clean Ir(111) surface, band of the antisymmetric C-H stretch of CH3 bonded to Si (4 modes per cell) at the reacting site after the step SiMe3* → SiMe2* + Me* (earlier: SiMe3(NMe2) dissociates at its bond to NMe2), 1.0 nm² surface cell by PBEsol (remark: such values missed their lab check in r2SCAN+rVV10; the product may have lower forms) → intensity-weighted mean harmonic frequency 2994 cm^-1
4H-SiC [P63mc], Cl on C's site next to Ga on Si's site, in its lowest form at each charge by DD-r2SCAN (remark: not checked against measurements) → lowest eigenvalue of the elastic dipole tensor in charge state 0 (positive for lattice expansion) 17.4 eV, median of the three elastic dipole tensor eigenvalues for the defect with charge 0 (positive when the crystal tends to expand) 22.5 eV, largest principal value of the elastic dipole tensor in charge state 0 (positive for lattice expansion) 27.9 eV
cubic zinc selenide, titanium at the zinc position, most stable configuration of each charge state by HSE06 (remark: not checked against measurements) → E_f(strained) − E_f(unstrained) for q = +1 at EF = E_VBM, hydrostatic ΔV/V0 = -1.5% 55 meV, E_f(strained) − E_f(unstrained) for q = +1 at EF = E_VBM, hydrostatic ΔV/V0 = +1.5% -53 meV, formation energy shift for q = +1 at EF = EV under -2% in-plane biaxial strain on (001), energetically preferred orientation 90 meV, formation energy shift for q = +1 at EF = EV under +2% in-plane biaxial strain on (001), energetically preferred orientation 17 meV, E_form(ε = -1%) − E_form(ε = 0), uniaxial σ ∥ [110], q = +1, EF = EV, lowest-energy orientation 53 meV, E_form(ε = +1%) − E_form(ε = 0), uniaxial σ ∥ [110], q = +1, EF = EV, lowest-energy orientation 6 meV
gaseous RhOBr2, name: dibromooxorhodium by binary-encounter-Bethe (BEB) theory on G0W0 levels//ωB97X-D3(BJ) (remark: not checked against measurements) → Maxwellian EII rate coefficient at kT_e = 2 eV 3.9e-16 m³/s, Maxwellian EII rate coefficient at kT_e = 3 eV 3.4e-15 m³/s, Maxwellian EII rate coefficient at kT_e = 5 eV 2.2e-14 m³/s, Maxwellian EII rate coefficient at kT_e = 10 eV 1.1e-13 m³/s